Calculated properties

the reaction CH3C(C)CH* + O* → CH2C(C)CH* + OH* on Ru(10-15) by non-spin-polarized r2SCAN+rVV10//rev-vdW-DF2 in VASP (remark: the same calculation in rev-vdW-DF2 missed its lab check; these minima needn't be the lowest) => forward barrier from the local minimum just before the transition state 1.040 eV, reverse barrier from the local minimum just after the transition state 0.399 eV